tetragonal Ga2PtIr [P4/mmm] was studied in r²SCAN, where its average volume per atom equals 14.3 Å³ per atom.
YSc2Zr3N6 [C2/m] was studied in r²SCAN, where its 450 nm reflectance equals 10 %, its 550 nm reflectance equals 57 %, its 633 nm reflectance equals 83 % and its 650 nm reflectance equals 85 %.
Within r²SCAN, monoclinic CuCeS2 [P2_1/c] is found to have a shear modulus of 40.2 GPa, a Young modulus of 102 GPa, a negative ratio of transverse to axial strain of 0.27, a volumetric mass density of 5.50 g cm⁻³, an incompressibility K of 72.8 GPa and an elastic anisotropy (universal index) of 0.26.
tetragonal Fe4TiSi2 [P4_2/mnm] was studied in r²SCAN, where its Vzz at the Ti nucleus equals 3.62 ×10²¹ V/m², its asymmetry parameter of the electric field gradient at Ti equals 0.73, its size of the Ti NMR quadrupolar coupling CQ equals 21.6 MHz, its highest zero-field quadrupole resonance frequency of the Ti nuclei equals 4.36 MHz, its Vzz at the Fe nucleus equals 4.66 ×10²¹ V/m² and its asymmetry parameter of the electric field gradient at Fe equals 0.56.
Within r²SCAN+rVV10, monoclinic NbAsSe5 [P2_1/m] is found to have a theoretical VBM–CBM gap of 0.00 eV.
Within r²SCAN+rVV10, monoclinic RuXeF7 [P2_1/c] is found to have an average volume per atom of 16.4 Å³ per atom.
Within r²SCAN+U shifted to the HSE06 gap, rhombohedral Fe3Sb4O6F6 [R3m] is found to have a theoretical onset–gap separation (E_onset − E_gap) of 1.59 eV, a direct-transition absorption onset at α = 10 × 10⁴ cm⁻¹ of 4.81 eV, an α_dir(589 nm) of 0.023 per μm and an ideal solar cell efficiency η (thickness L = 0.5 μm, direct absorption) of 2.3 %.
Within r²SCAN, tetragonal Sn2PtRhLa [P4/nmm] is found to have an interband ε2 at 0.5 eV of 60, an interband ε2 at 0.75 eV of 43, an interband ε2 at 1 eV of 32, an interband ε2 at 1.25 eV of 24, an interband ε2 at 1.5 eV of 18 and an interband ε2 at 2 eV of 19.
tetragonal Mn2TbBaO5 [P4/nmm] was studied in r²SCAN+U, where its plasma frequency equals 1.02 eV, its square root of the mean-square Fermi velocity equals 2.59 ×10⁵ m/s, its figure of merit ρ0λ equals 128 ×10⁻¹⁶ Ω m², its min. plasma freq. equals 0.06 eV, its maximum plasma frequency equals 1.25 eV and its best-axis ρλ equals 85.4 ×10⁻¹⁶ Ω m².
Within r²SCAN with spin–orbit coupling, triclinic SrS2O7 [P-1] is found to have an energy separation of the spin-split valence bands of 0.00 meV, a valence-band spin-splitting coefficient α of 0.00 eV Å, a spin splitting of the conduction band of 0.00 meV and a spin-splitting parameter α of the conduction band of 0.00 eV Å.
Within r²SCAN+U, orthorhombic CoO2 [Pnnm] is found to have a theoretical VBM–CBM gap of 0.00 eV.
triclinic WZrSr2O6 [P-1] was studied in r²SCAN+U shifted to the HSE06 gap, where its long-wavelength refractive index equals 2.25, its ion-clamped dielectric constant equals 5.07, its 589 nm refractive index equals 2.44, its birefringence in the long-wavelength limit equals 0.045, its Δn at 589 nm equals 0.136 and its direct-transition absorption onset at α = 1 × 10⁴ cm⁻¹ equals 2.60 eV.
monoclinic Ag2Rb3CsP2 [Pm] was studied in r²SCAN+rVV10, where its electron effective mass me* along the b direction equals 0.26 m0, its me* at 15° from [10−1] equals 0.55 m0 and its me* at 13° from [101] equals 0.68 m0.
cubic Pd6FeSc [Fm-3m] was studied in r²SCAN, where its partial DOS of Sc 3d states at EF per eV and Sc atom equals 0.32, its partial DOS of Fe 3d states at EF per eV and Fe atom equals 0.32 and its partial DOS of Pd 4d states at EF per eV and Pd atom equals 0.40.
Within r²SCAN+rVV10, Na2CuAuTe2 [P-6m2] is found to have a CIE L* of 59, a CIE 1976 a* coordinate of 2, a CIE b* of -7 and a CIELAB chroma of 7.
Within HSE, orthorhombic ordered SrI0.5Cl1.5 [Amm2] is found to have a theoretical VBM–CBM gap of 5.31 eV.
cubic GaIrTi2 [F-43m] was studied in r²SCAN, where its partial DOS of Ti 3d states at EF per eV and Ti atom equals 0.70, its partial DOS of Ir 5d states at EF per eV and Ir atom equals 0.31, its partial DOS of Ga 4s states at EF per eV and Ga atom equals 0.005 and its partial DOS of Ga 4p states at EF per eV and Ga atom equals 0.049.
Within r²SCAN, the 119Sn Mössbauer spectrum of TlNpSn2I8 [P2/m] is found to have an isomeric shift of Sn referred to CaSnO3 or SnO2 of 4.02 mm/s, a nuclear quadrupole splitting of Sn of 0.26 mm/s, a Vzz at the Sn nucleus of -3.02 ×10²¹ V/m² and an asymmetry parameter of the electric field gradient at Sn of 0.44.
Within r²SCAN, tetragonal Al2CuCr [P4/mmm] is found to have an average interband ε₂ between 800 and 2500 nm of 29.
rhombohedral KRbHF [R3m] was studied in r²SCAN shifted to the HSE06 gap, where its direct-transition absorption onset at α = 1 × 10⁴ cm⁻¹ equals 5.31 eV, its theoretical onset–gap separation (E_onset − E_gap) equals 0.79 eV, its direct-transition absorption onset at α = 10 × 10⁴ cm⁻¹ equals 5.50 eV, its α_dir(589 nm) equals 0.00 per μm and its ideal solar cell efficiency η (thickness L = 0.5 μm, direct absorption) equals 0.0 %.
Within r²SCAN+rVV10, triclinic C24H44N2O4 [P-1] is found to have a hole mass mh at 15° off the b-axis of 12 m0.
Cs3GdV2O8 [P-3m1] was studied in r²SCAN, where its average spin moment ms per Gd site including the moments it induces equals 7 Bohr magnetons.
BaLa2Zn6 [P6/mmm] was studied in r²SCAN, where its average Bader charge of Ba equals 1.11 e, its average Bader charge of La equals 1.37 e and its average Bader charge of Zn equals -0.64 e.
Sr2Pd3CuZn4 [P-4m2] was studied in r²SCAN, where its 450 nm reflectance equals 55 %, its 550 nm reflectance equals 70 %, its 633 nm reflectance equals 72 % and its 650 nm reflectance equals 73 %.
Sr6CaMg2 [C2/m] was studied in r²SCAN, where its average Bader charge of Sr equals 0.55 e, its average Bader charge of Ca equals 0.72 e and its average Bader charge of Mg equals -2.00 e.
monoclinic YTbNBr3 [C2/m] was studied in r²SCAN+rVV10 shifted to the HSE06 gap (remark: 4f levels left out), where its direct-transition absorption onset at α = 1 × 10⁴ cm⁻¹ equals 3.29 eV, its theoretical onset–gap separation (E_onset − E_gap) equals 0.52 eV, its direct-transition absorption onset at α = 10 × 10⁴ cm⁻¹ equals 4.92 eV, its α_dir(589 nm) equals 0.00 per μm and its ideal solar cell efficiency η (thickness L = 0.5 μm, direct absorption) equals 1.6 %.
Within r²SCAN, Ti2RuZn [P4/mmm] is found to have a partial DOS of Ti 3d states at EF per eV and Ti atom of 0.46, a partial DOS of Ru 4d states at EF per eV and Ru atom of 0.15 and a partial DOS of Zn 3d states at EF per eV and Zn atom of 0.012.
Within HSE, triclinic C12H12N2O5S [P-1] is found to have a theoretical lowest direct bandgap of 2.55 eV and a theoretical Eg (with SOC) of 2.48 eV.
trigonal Zn6RhLa2 [P-3m1] was studied in r²SCAN, where its shortest Zn–Zn bond length equals 2.60 angstrom, its minimum Rh–Zn interatomic distance equals 2.61 angstrom and its minimum La–Zn interatomic distance equals 3.09 angstrom.
rhombohedral Ta3P6TeO24 [R3] was studied in r²SCAN, where its total spin magnetization with SOC equals 0.92 μB per formula unit.
tetragonal PtIr2Rh [P4mm] was studied in r²SCAN, where its theoretical VBM–CBM gap equals 0.00 eV.
tetragonal Al2Au4Sr [I4/mmm] was studied in r²SCAN, where its E_f equals -0.55 eV atom⁻¹.